r²SCAN molecular dynamics gives the recoil ejection of SiF3 from the surface of Si0.5Ge0.5(100)-(2×1), with one H on each dimer atom, then modified (added HF: 2.4 per nm²) (kick along the outward normal to the group SiF3 as a whole, which has 1 Si-Ge bond to the surface and whose Si lies 1.01 Å below the highest atom, 1.22 nm² cell at 0 K, one trajectory after a recoil of 4.088 eV) a kinetic energy of the SiF3 along the normal (at 17.8 fs) of 3.46 eV, a kinetic energy of the SiF3 along the normal (at 37.3 fs) of 2.48 eV, a kinetic energy of the SiF3 along the normal (at 59.8 fs) of 1.61 eV, a kinetic energy of the SiF3 along the normal (at 89.8 fs) of 0.84 eV and a kinetic energy of the SiF3 along the normal (at 131.8 fs) of 0.45 eV.